compound	symmetry	theory	result
rhombohedral ScCrN$_2$	R-3m, no. 166	r2SCAN+SOC	MCA constant 0.030 MJ/m³; E$_{MCA}$ 0.0074 meV per magnetic atom
tetragonal NbCo$_2$Cu	P4/mmm, no. 123	r2SCAN+SOC	MCA constant 0.29 MJ/m³; E$_{MCA}$ 0.044 meV per magnetic atom
tetragonal Ta$_5$VFe$_4$	P4/mmm, no. 123	r2SCAN+SOC	MCA constant -0.59 MJ/m³; E$_{MCA}$ -0.11 meV per magnetic atom
cubic Cs$_2$InCrF$_6$	Fm-3m, no. 225	r2SCAN+SOC	MCA constant -0.012 MJ/m³; E$_{MCA}$ -0.014 meV per magnetic atom
hexagonal Ba$_3$V$_2$S$_7$	P6$_3$, no. 173	r2SCAN+SOC	MCA constant 0.030 MJ/m³; E$_{MCA}$ 0.060 meV per magnetic atom
tetragonal MnNi$_{15}$Sn$_4$	P4/mmm, no. 123	r2SCAN+SOC	MCA constant 0.0054 MJ/m³; E$_{MCA}$ 0.0014 meV per magnetic atom
MoFeNi14	P4/mmm	r2SCAN+SOC	MCA constant 0.56 MJ/m³; E$_{MCA}$ 0.047 meV per magnetic atom; magnetic anisotropy field H$_K$ 1.9 T; magnetic hardness parameter κ 1.15; theoretical (BH)_max 107 kJ/m³
1T-VSeS	-	r2SCAN+SOC	MCA constant -1.12 MJ/m³; E$_{MCA}$ -0.40 meV per magnetic atom
tetragonal MnZnAl$_2$	I4/mmm, no. 139	r2SCAN+SOC	MCA constant -0.41 MJ/m³; E$_{MCA}$ -0.14 meV per magnetic atom
Co2NiZnN	P4/mmm	r2SCAN+SOC	MCA constant -0.68 MJ/m³; E$_{MCA}$ -0.11 meV per magnetic atom
hexagonal FeCo$_6$Zn	P-6m2, no. 187	r2SCAN+SOC	MCA constant 2.41 MJ/m³; E$_{MCA}$ 0.19 meV per magnetic atom; magnetic anisotropy field H$_K$ 3.5 T; magnetic hardness parameter κ 1.01; theoretical (BH)_max 594 kJ/m³
hexagonal Hf$_6$MnGa$_2$	P-62m, no. 189	r2SCAN+SOC	MCA constant 0.17 MJ/m³; E$_{MCA}$ 0.18 meV per magnetic atom